Relaxed structures from a DFT study of Mo at the Σ3 (112)[1-10] symmetric tilt grain boundary in fcc Cu

They can include metastable forms and reference structures, such as a clean host or a free molecule. Learned potentials proposed many of the starting structures, and made any amorphous part.

A periodic cell (Cu231Mo), relaxed in r2SCAN with the first 20 atoms held:
232
Lattice="5.0567 6.1932 0 -5.0567 6.1932 0 0 0 42.5377" pbc="T T T"
Cu 0 0.061 0.922
Cu -1.264 4.151 0.874
Cu 1.264 4.15 0.874
Cu -2.528 6.254 0.922
Cu 0 6.254 0.922
Cu 2.528 6.254 0.922
Cu -1.264 10.344 0.874
Cu 1.264 10.344 0.874
Cu -2.529 3.63 40.982
Cu 0 3.63 40.982
Cu 2.529 3.63 40.982
Cu 0 9.823 40.982
Cu -3.793 5.758 41.424
Cu -1.264 5.758 41.424
Cu 1.264 5.758 41.424
Cu 3.793 5.758 41.424
Cu -1.264 1.926 42.401
Cu 1.264 1.926 42.401
Cu -1.264 8.119 42.401
Cu 1.264 8.119 42.401
Cu 0.002 2.327 2.025
Cu -2.526 8.521 2.025
Cu 0.002 8.521 2.024
Cu 2.53 8.52 2.024
Cu -3.79 6.576 2.957
Cu -1.262 6.576 2.957
Cu 1.266 6.576 2.956
Cu 3.795 6.576 2.956
Cu -2.525 4.491 3.239
Cu 0.004 4.491 3.24
Cu 2.532 4.491 3.24
Cu 0.004 10.684 3.239
Cu -1.261 2.526 4.21
Cu 1.267 2.527 4.21
Cu -1.261 8.72 4.21
Cu 1.267 8.72 4.21
Cu 0.002 0.474 5.029
Cu -2.526 6.667 5.03
Cu 0.002 6.667 5.03
Cu 2.53 6.667 5.028
Cu -1.262 4.603 5.557
Cu 1.266 4.603 5.558
Cu -1.262 10.796 5.558
Cu 1.266 10.796 5.557
Cu 0.001 2.567 6.397
Cu -2.527 8.76 6.397
Cu 0.002 8.76 6.397
Cu 2.53 8.76 6.396
Cu -3.792 6.688 7.157
Cu -1.264 6.688 7.157
Cu 1.265 6.688 7.156
Cu 3.793 6.688 7.156
Cu -2.53 4.627 7.801
Cu -0.002 4.626 7.803
Cu 2.527 4.627 7.801
Cu -0.001 10.82 7.803
Cu -1.265 2.572 8.582
Cu 1.263 2.572 8.582
Cu -1.265 8.765 8.582
Cu 1.264 8.765 8.582
Cu -0.002 0.504 9.319
Cu -2.53 6.698 9.321
Cu -0.002 6.697 9.319
Cu 2.526 6.697 9.319
Cu -1.269 4.636 10.013
Cu 1.261 4.636 10.012
Cu -1.268 10.829 10.012
Cu 1.262 10.829 10.013
Cu -0.003 2.575 10.769
Cu -2.531 8.77 10.77
Cu -0.003 8.768 10.769
Cu 2.526 8.768 10.77
Cu -3.798 6.705 11.498
Cu -1.267 6.705 11.498
Cu 1.26 6.704 11.498
Cu 3.789 6.705 11.498
Cu -2.533 4.64 12.21
Cu -0.005 4.64 12.204
Cu 2.524 4.641 12.207
Cu -0.005 10.833 12.204
Cu -1.269 2.579 12.963
Cu 1.259 2.579 12.963
Cu -1.269 8.772 12.963
Cu 1.259 8.772 12.963
Cu -0.007 0.516 13.68
Cu -2.534 6.708 13.678
Cu -0.005 6.709 13.68
Cu 2.522 6.71 13.681
Cu -1.27 4.643 14.393
Cu 1.256 4.644 14.391
Cu 3.787 4.644 14.392
Cu 1.256 10.836 14.393
Cu -0.008 2.58 15.166
Cu -2.535 8.774 15.166
Cu -0.006 8.773 15.167
Cu 2.521 8.776 15.169
Cu -3.8 6.716 15.857
Cu -1.272 6.717 15.857
Cu 1.257 6.717 15.861
Cu 3.784 6.718 15.861
Cu -2.537 4.647 16.568
Cu -0.011 4.644 16.568
Cu 2.52 4.645 16.563
Cu -0.007 10.837 16.568
Cu -1.274 2.586 17.397
Cu 1.254 2.586 17.388
Cu -1.272 8.779 17.389
Cu 1.256 8.779 17.397
Cu -0.007 0.531 18.02
Cu -2.538 6.732 18.019
Cu -0.012 6.724 18.019
Cu 2.519 6.728 18.026
Cu -1.277 4.646 18.733
Cu 1.254 4.649 18.723
Cu 3.783 4.649 18.723
Cu 1.257 10.839 18.733
Cu -0.006 2.62 19.694
Cu -2.539 8.828 19.687
Cu -0.015 8.813 19.695
Cu 2.518 8.819 19.705
Cu -3.795 6.679 20.14
Cu -1.282 6.68 20.141
Cu 1.248 6.693 20.14
Cu 3.789 6.693 20.14
Cu -1.271 4.327 21.126
Cu 1.246 4.348 21.106
Cu -1.266 10.541 21.107
Cu 1.251 10.52 21.126
Cu -1.271 2.101 22.112
Cu 1.26 2.107 22.067
Cu -1.282 8.298 22.071
Cu 1.249 8.294 22.112
Cu -2.539 6.181 22.203
Cu -0.012 6.191 22.19
Cu 2.518 6.211 22.171
Cu 5.049 6.192 22.191
Cu 2.518 3.953 23.246
Cu -2.539 3.89 23.286
Cu 0.013 3.869 23.285
Cu -0.034 10.062 23.286
Cu -3.839 5.78 24.213
Cu -1.24 5.781 24.212
Cu 1.264 5.849 24.215
Cu 3.77 5.849 24.215
Cu -0.045 1.729 24.538
Mo -2.542 7.922 24.477
Cu 0.02 7.922 24.539
Cu 2.516 7.939 24.51
Cu -1.281 3.706 25.497
Cu 1.238 3.748 25.492
Cu -1.261 9.941 25.493
Cu 1.259 9.899 25.498
Cu -2.54 5.791 26.292
Cu -0.017 5.806 26.303
Cu 2.516 5.8 26.299
Cu -0.007 12 26.303
Cu -1.284 1.662 26.865
Cu 1.25 1.676 26.861
Cu -1.273 7.869 26.862
Cu 1.259 7.855 26.864
Cu -2.54 3.706 27.689
Cu -0.016 3.712 27.681
Cu 2.517 3.716 27.677
Cu -0.006 9.906 27.681
Cu -3.801 5.782 28.437
Cu -1.277 5.782 28.438
Cu 1.249 5.78 28.433
Cu 3.786 5.78 28.433
Cu -0.013 1.65 29.1
Cu -2.538 7.84 29.094
Cu -0.006 7.843 29.1
Cu 2.519 7.835 29.103
Cu -1.273 3.704 29.869
Cu 1.258 3.701 29.864
Cu -1.276 9.895 29.863
Cu 1.255 9.898 29.869
Cu -2.536 5.77 30.605
Cu -0.008 5.77 30.605
Cu 2.52 5.766 30.601
Cu -0.009 11.963 30.604
Cu -1.274 1.637 31.307
Cu 1.258 1.637 31.301
Cu -1.272 7.83 31.302
Cu 1.26 7.831 31.306
Cu -2.535 3.697 32.055
Cu -0.005 3.697 32.053
Cu 2.521 3.696 32.06
Cu -0.009 9.89 32.053
Cu -3.798 5.759 32.785
Cu -1.271 5.758 32.785
Cu 1.259 5.759 32.782
Cu 3.786 5.759 32.782
Cu -0.004 1.629 33.492
Cu -2.534 7.821 33.495
Cu -0.006 7.823 33.493
Cu 2.523 7.821 33.499
Cu -1.269 3.689 34.248
Cu 1.26 9.882 34.247
Cu 1.258 3.689 34.251
Cu -1.268 9.883 34.251
Cu -2.532 5.749 34.97
Cu -0.004 5.751 34.965
Cu 2.524 5.75 34.965
Cu -0.004 11.944 34.964
Cu -1.265 1.622 35.679
Cu 1.261 1.622 35.678
Cu -1.267 7.815 35.679
Cu 1.26 7.815 35.68
Cu -2.531 3.682 36.453
Cu -0.004 3.683 36.455
Cu 2.526 3.682 36.454
Cu -0.001 9.876 36.455
Cu -3.796 5.739 37.144
Cu -1.265 5.739 37.144
Cu 1.263 5.739 37.144
Cu 3.79 5.739 37.144
Cu -0.001 1.616 37.853
Cu -2.529 7.809 37.852
Cu -0.001 7.809 37.853
Cu 2.527 7.809 37.852
Cu -1.266 3.673 38.681
Cu 1.263 3.673 38.68
Cu -1.265 9.866 38.68
Cu 1.264 9.867 38.681
Cu -2.528 5.725 39.304
Cu 0.001 5.724 39.306
Cu 2.528 5.724 39.306
Cu -0.001 11.917 39.306
Cu -1.263 1.608 40.013
Cu 1.266 1.608 40.013
Cu -1.264 7.802 40.013
Cu 1.265 7.802 40.012

A slab (Cu231Mo, net moment 2.7 μB), relaxed in r2SCAN with the first 20 atoms held:
232
Lattice="5.0567 6.1932 0 -5.0567 6.1932 0 0 0 54.39" pbc="T T F"
Cu -2.526 3.67 26.237
Cu 0.003 3.67 26.237
Cu 2.531 3.67 26.237
Cu 0.003 9.863 26.237
Cu -3.79 5.796 26.675
Cu -1.262 5.796 26.675
Cu 1.267 5.796 26.675
Cu 3.795 5.796 26.675
Cu -1.262 1.969 27.656
Cu 1.267 1.969 27.656
Cu -1.262 8.162 27.656
Cu 1.267 8.162 27.656
Cu 0.003 0.103 28.703
Cu -1.262 4.193 28.675
Cu 1.267 4.193 28.675
Cu -2.526 6.297 28.703
Cu 0.003 6.297 28.703
Cu 2.531 6.297 28.703
Cu -1.262 10.386 28.675
Cu 1.267 10.386 28.675
Cu 1.303 3.672 6.445
Cu 1.203 9.866 6.445
Cu -1.275 10.083 6.361
Cu -1.275 3.715 6.45
Cu -2.569 5.707 7.054
Cu 0.019 5.708 7.053
Cu 2.506 5.801 7.084
Cu 0 11.994 7.084
Mo -1.274 7.86 7.574
Cu -1.274 1.629 7.75
Cu 1.209 1.609 7.763
Cu 1.299 7.803 7.762
Cu -2.538 3.68 8.546
Cu -0.015 3.68 8.546
Cu 2.503 3.739 8.553
Cu 0.002 9.933 8.553
Cu -3.789 5.802 9.272
Cu -1.277 5.78 9.259
Cu 1.235 5.802 9.271
Cu 3.78 5.806 9.258
Cu -0.015 1.661 9.997
Cu -2.534 7.865 9.967
Cu -0.019 7.865 9.968
Cu 2.52 7.855 9.998
Cu -1.276 3.73 10.73
Cu 1.25 3.735 10.723
Cu -1.276 9.937 10.719
Cu 1.255 9.928 10.724
Cu -2.538 5.801 11.455
Cu -0.013 5.8 11.455
Cu 2.514 5.799 11.45
Cu -0.009 11.992 11.45
Cu -1.275 1.662 12.188
Cu 1.256 1.671 12.181
Cu -1.275 7.863 12.173
Cu 1.252 7.864 12.181
Cu -2.539 3.731 12.912
Cu -0.009 3.731 12.912
Cu 2.521 3.731 12.91
Cu -0.012 9.924 12.909
Cu -3.802 5.796 13.644
Cu -1.273 5.796 13.644
Cu 1.255 5.796 13.644
Cu 3.783 5.793 13.644
Cu -0.009 1.665 14.373
Cu -2.535 7.859 14.37
Cu -0.009 7.859 14.371
Cu 2.521 7.859 14.374
Cu -1.271 3.728 15.1
Cu 1.258 3.728 15.1
Cu -1.271 9.921 15.105
Cu 1.256 9.922 15.101
Cu -2.534 5.791 15.833
Cu -0.007 5.79 15.834
Cu 2.521 5.791 15.832
Cu -0.006 11.985 15.833
Cu -1.27 1.661 16.562
Cu 1.258 1.662 16.558
Cu -1.27 7.854 16.561
Cu 1.258 7.855 16.559
Cu -2.533 3.724 17.294
Cu -0.006 3.724 17.295
Cu 2.522 3.724 17.297
Cu -0.005 9.918 17.296
Cu -3.797 5.785 18.022
Cu -1.268 5.786 18.026
Cu 1.26 5.786 18.023
Cu 3.788 5.786 18.021
Cu -0.002 1.658 18.746
Cu -2.532 7.851 18.745
Cu -0.003 7.851 18.745
Cu 2.524 7.851 18.746
Cu -1.267 3.721 19.494
Cu 1.261 3.721 19.494
Cu -1.267 9.914 19.494
Cu 1.262 9.914 19.495
Cu -2.531 5.782 20.211
Cu -0.001 5.782 20.211
Cu 2.527 5.782 20.21
Cu -0.003 11.975 20.21
Cu -1.266 1.655 20.928
Cu 1.263 1.655 20.929
Cu -1.265 7.848 20.927
Cu 1.263 7.848 20.929
Cu -2.529 3.716 21.703
Cu -0.001 3.716 21.703
Cu 2.528 3.716 21.701
Cu -0.001 9.91 21.701
Cu -3.793 5.774 22.392
Cu -1.264 5.774 22.391
Cu 1.265 5.774 22.392
Cu 3.793 5.774 22.392
Cu 0.001 1.651 23.104
Cu -2.527 7.845 23.104
Cu 0.001 7.845 23.104
Cu 2.53 7.845 23.104
Cu -1.262 3.711 23.932
Cu 1.266 3.711 23.931
Cu -1.263 9.904 23.931
Cu 1.266 9.904 23.931
Cu -2.526 5.762 24.555
Cu 0.002 5.763 24.555
Cu 2.531 5.763 24.556
Cu 0.002 11.956 24.556
Cu -1.261 1.648 25.265
Cu 1.268 1.648 25.265
Cu -1.261 7.841 25.266
Cu 1.267 7.841 25.266
Cu 0.004 2.363 29.819
Cu -2.525 8.556 29.82
Cu 0.004 8.556 29.82
Cu 2.532 8.556 29.82
Cu -3.788 6.604 30.742
Cu -1.26 6.604 30.742
Cu 1.268 6.604 30.742
Cu 3.797 6.604 30.742
Cu -2.523 4.52 31.043
Cu 0.005 4.52 31.043
Cu 2.534 4.52 31.044
Cu 0.005 10.713 31.043
Cu -1.259 2.55 32.006
Cu 1.269 2.55 32.007
Cu -1.259 8.743 32.007
Cu 1.269 8.743 32.007
Cu 0.004 0.494 32.82
Cu -2.525 6.687 32.82
Cu 0.004 6.687 32.82
Cu 2.532 6.687 32.82
Cu -1.261 4.623 33.361
Cu 1.267 4.623 33.361
Cu -1.261 10.817 33.361
Cu 1.267 10.817 33.361
Cu 0.003 2.586 34.195
Cu -2.526 8.779 34.195
Cu 0.003 8.779 34.195
Cu 2.531 8.779 34.195
Cu -3.791 6.708 34.951
Cu -1.262 6.707 34.951
Cu 1.266 6.707 34.951
Cu 3.794 6.708 34.951
Cu -2.528 4.647 35.605
Cu 0.001 4.647 35.605
Cu 2.529 4.647 35.605
Cu 0 10.84 35.605
Cu -1.264 2.591 36.381
Cu 1.264 2.591 36.381
Cu -1.264 8.785 36.381
Cu 1.264 8.784 36.381
Cu -0.002 0.523 37.118
Cu -2.53 6.716 37.118
Cu -0.001 6.716 37.118
Cu 2.527 6.716 37.118
Cu -3.795 4.656 37.818
Cu -1.267 4.656 37.818
Cu 1.262 4.656 37.818
Cu 3.79 4.656 37.818
Cu -0.002 2.595 38.567
Cu -2.531 8.788 38.567
Cu -0.002 8.788 38.567
Cu 2.526 8.788 38.567
Cu -3.796 6.723 39.3
Cu -1.267 6.723 39.3
Cu 1.261 6.723 39.3
Cu 3.789 6.723 39.3
Cu -2.533 4.661 40.018
Cu -0.004 4.661 40.018
Cu 2.524 4.661 40.018
Cu -0.005 10.854 40.018
Cu -1.27 2.599 40.753
Cu 1.259 2.599 40.753
Cu -1.27 8.793 40.753
Cu 1.259 8.793 40.753
Cu -0.006 0.533 41.485
Cu -2.535 6.727 41.485
Cu -0.006 6.727 41.485
Cu 2.522 6.727 41.485
Cu -3.799 4.664 42.215
Cu -1.271 4.664 42.215
Cu 1.258 4.664 42.215
Cu 3.786 4.664 42.215
Cu -0.007 2.602 42.943
Cu -2.535 8.795 42.943
Cu -0.007 8.795 42.943
Cu 2.522 8.795 42.943
Cu -3.8 6.731 43.673
Cu -1.272 6.731 43.673
Cu 1.256 6.731 43.673
Cu 3.785 6.731 43.673
Cu -2.537 4.662 44.41
Cu -0.009 4.662 44.41
Cu 2.519 4.662 44.41
Cu -0.009 10.855 44.41
Cu -1.274 2.606 45.129
Cu 1.254 2.606 45.129
Cu -1.274 8.799 45.129
Cu 1.254 8.799 45.129
Cu -0.01 0.506 45.842
Cu -2.538 6.699 45.842
Cu -0.01 6.699 45.842
Cu 2.518 6.699 45.842
Cu -1.275 4.648 46.641
Cu 1.254 4.648 46.641
Cu 3.782 4.648 46.641
Cu 1.254 10.841 46.641
Cu -0.01 2.604 47.296
Cu -2.538 8.797 47.296
Cu -0.01 8.797 47.296
Cu 2.519 8.797 47.296
Cu -3.802 6.771 47.925
Cu -1.274 6.771 47.925
Cu 1.255 6.771 47.925
Cu 3.783 6.771 47.925

A slab (Cu231Mo, net moment 3 μB), relaxed in r2SCAN with the first 20 atoms held:
232
Lattice="5.0567 6.1932 0 -5.0567 6.1932 0 0 0 54.39" pbc="T T F"
Cu -2.526 3.67 26.237
Cu 0.003 3.67 26.237
Cu 2.531 3.67 26.237
Cu 0.003 9.863 26.237
Cu -3.79 5.796 26.675
Cu -1.262 5.796 26.675
Cu 1.267 5.796 26.675
Cu 3.795 5.796 26.675
Cu -1.262 1.969 27.656
Cu 1.267 1.969 27.656
Cu -1.262 8.162 27.656
Cu 1.267 8.162 27.656
Cu 0.003 0.103 28.703
Cu -1.262 4.193 28.675
Cu 1.267 4.193 28.675
Cu -2.526 6.297 28.703
Cu 0.003 6.297 28.703
Cu 2.531 6.297 28.703
Cu -1.262 10.386 28.675
Cu 1.267 10.386 28.675
Cu -1.276 3.773 6.472
Cu 1.252 3.773 6.472
Cu -1.276 9.967 6.472
Cu 1.252 9.967 6.472
Cu -2.541 5.8 7.1
Cu -0.012 5.8 7.1
Cu 2.516 5.8 7.1
Cu -0.012 11.993 7.1
Cu -1.277 1.65 7.755
Cu 1.251 1.65 7.755
Cu -1.277 7.844 7.755
Cu 1.251 7.844 7.755
Cu -2.541 3.702 8.555
Cu -0.013 3.702 8.555
Cu 2.516 3.702 8.555
Cu -0.013 9.895 8.555
Cu -3.805 5.802 9.268
Cu -1.277 5.802 9.268
Cu 1.252 5.802 9.268
Cu 3.78 5.802 9.268
Cu -0.012 1.666 9.986
Cu -2.54 7.859 9.986
Cu -0.012 7.859 9.986
Cu 2.517 7.859 9.986
Cu -1.275 3.735 10.725
Cu 1.254 3.735 10.725
Cu -1.275 9.928 10.725
Cu 1.254 9.928 10.725
Cu -2.538 5.799 11.454
Cu -0.009 5.799 11.454
Cu 2.519 5.799 11.454
Cu -0.009 11.992 11.454
Cu -1.273 1.669 12.179
Cu 1.255 1.669 12.179
Cu -1.273 7.862 12.179
Cu 1.255 7.862 12.18
Cu -2.537 3.732 12.914
Cu -0.009 3.732 12.914
Cu 2.52 3.732 12.914
Cu -0.009 9.925 12.914
Cu -3.801 5.797 13.645
Cu -1.272 5.797 13.646
Cu 1.256 5.797 13.645
Cu 3.784 5.797 13.645
Cu -0.007 1.666 14.372
Cu -2.535 7.86 14.372
Cu -0.007 7.86 14.372
Cu 2.522 7.86 14.372
Cu -1.27 3.729 15.103
Cu 1.258 3.729 15.103
Cu -1.27 9.922 15.103
Cu 1.258 9.922 15.103
Cu -2.534 5.792 15.834
Cu -0.005 5.792 15.834
Cu 2.523 5.792 15.834
Cu -0.005 11.985 15.834
Cu -1.269 1.663 16.561
Cu 1.259 1.663 16.561
Cu -1.269 7.856 16.561
Cu 1.259 7.856 16.561
Cu -2.533 3.726 17.297
Cu -0.004 3.726 17.297
Cu 2.524 3.726 17.297
Cu -0.004 9.919 17.297
Cu -3.796 5.787 18.023
Cu -1.267 5.787 18.023
Cu 1.261 5.787 18.023
Cu 3.789 5.787 18.023
Cu -0.002 1.659 18.746
Cu -2.53 7.852 18.746
Cu -0.002 7.852 18.746
Cu 2.526 7.852 18.746
Cu -1.266 3.722 19.495
Cu 1.263 3.722 19.495
Cu -1.266 9.915 19.495
Cu 1.262 9.915 19.495
Cu -2.53 5.783 20.211
Cu -0.001 5.783 20.211
Cu 2.527 5.783 20.211
Cu -0.001 11.976 20.211
Cu -1.265 1.656 20.929
Cu 1.264 1.656 20.929
Cu -1.265 7.849 20.929
Cu 1.264 7.849 20.929
Cu -2.528 3.717 21.702
Cu 0 3.717 21.702
Cu 2.528 3.717 21.702
Cu 0 9.91 21.702
Cu -3.792 5.774 22.392
Cu -1.263 5.774 22.392
Cu 1.265 5.774 22.392
Cu 3.793 5.774 22.392
Cu 0.002 1.652 23.105
Cu -2.527 7.845 23.105
Cu 0.002 7.845 23.105
Cu 2.53 7.845 23.105
Cu -1.262 3.711 23.931
Cu 1.266 3.711 23.931
Cu -1.262 9.904 23.931
Cu 1.266 9.904 23.931
Cu -2.526 5.763 24.555
Cu 0.003 5.763 24.555
Cu 2.531 5.763 24.555
Cu 0.003 11.956 24.555
Cu -1.26 1.648 25.266
Cu 1.268 1.648 25.266
Cu -1.26 7.841 25.266
Cu 1.268 7.841 25.266
Cu 0.004 2.363 29.819
Cu -2.525 8.556 29.82
Cu 0.004 8.556 29.82
Cu 2.532 8.556 29.82
Cu -3.788 6.604 30.742
Cu -1.26 6.604 30.742
Cu 1.268 6.604 30.742
Cu 3.797 6.604 30.741
Cu -2.523 4.52 31.043
Cu 0.005 4.52 31.044
Cu 2.534 4.52 31.044
Cu 0.005 10.713 31.044
Cu -1.259 2.549 32.006
Cu 1.269 2.549 32.007
Cu -1.259 8.743 32.007
Cu 1.269 8.743 32.006
Cu 0.004 0.493 32.82
Cu -2.525 6.686 32.82
Cu 0.004 6.686 32.819
Cu 2.532 6.686 32.819
Cu -1.262 4.623 33.36
Cu 1.267 4.623 33.361
Cu -1.261 10.816 33.361
Cu 1.267 10.816 33.36
Cu 0.003 2.585 34.194
Cu -2.526 8.778 34.195
Cu 0.003 8.778 34.194
Cu 2.531 8.779 34.195
Cu -3.791 6.706 34.951
Cu -1.262 6.706 34.951
Cu 1.266 6.707 34.951
Cu 3.794 6.707 34.951
Cu -2.528 4.646 35.606
Cu 0 4.646 35.604
Cu 2.528 4.646 35.604
Cu 0 10.839 35.604
Cu -1.264 2.59 36.381
Cu 1.264 2.59 36.38
Cu -1.264 8.784 36.38
Cu 1.263 8.783 36.38
Cu -0.002 0.521 37.118
Cu -2.53 6.715 37.117
Cu -0.002 6.714 37.118
Cu 2.527 6.715 37.118
Cu -3.795 4.654 37.818
Cu -1.267 4.654 37.818
Cu 1.262 4.654 37.816
Cu 3.79 4.654 37.817
Cu -0.002 2.593 38.567
Cu -2.531 8.786 38.567
Cu -0.004 8.787 38.566
Cu 2.526 8.787 38.564
Cu -3.796 6.722 39.3
Cu -1.268 6.721 39.3
Cu 1.26 6.722 39.3
Cu 3.789 6.721 39.3
Cu -2.533 4.661 40.018
Cu -0.003 4.659 40.018
Cu 2.523 4.659 40.017
Cu -0.006 10.853 40.018
Cu -1.27 2.597 40.75
Cu 1.259 8.791 40.75
Cu 1.26 2.599 40.754
Cu -1.27 8.793 40.754
Cu -0.007 0.532 41.486
Cu -2.534 6.727 41.487
Cu -0.006 6.726 41.486
Cu 2.522 6.724 41.485
Cu -3.8 4.662 42.21
Cu -1.27 4.662 42.21
Cu 1.26 4.663 42.218
Cu 3.783 4.663 42.219
Cu -0.006 2.603 42.941
Cu -2.535 8.794 42.946
Cu -0.008 8.796 42.941
Cu 2.521 8.79 42.932
Cu -3.801 6.729 43.672
Cu -1.273 6.728 43.672
Cu 1.254 6.728 43.675
Cu 3.786 6.728 43.675
Cu -2.537 4.662 44.395
Cu -0.011 4.662 44.408
Cu 2.52 4.665 44.421
Cu -0.007 10.855 44.408
Cu -1.278 2.598 45.12
Cu 1.259 2.608 45.142
Cu -1.277 8.802 45.141
Cu 1.26 8.791 45.12
Cu 0.001 0.523 45.843
Cu -0.02 6.716 45.843
Cu 2.519 6.698 45.846
Cu -2.537 6.696 45.862
Cu -1.287 4.628 46.616
Cu 1.269 10.821 46.616
Cu 1.215 4.678 46.651
Cu -1.233 10.872 46.65
Cu -0.057 2.595 47.329
Cu 0.04 8.789 47.33
Cu 2.52 8.789 47.304
Mo -2.536 8.805 47.486
Cu 1.271 6.762 47.945
Cu 3.769 6.762 47.945
Cu -3.851 6.67 47.98
Cu -1.222 6.67 47.98
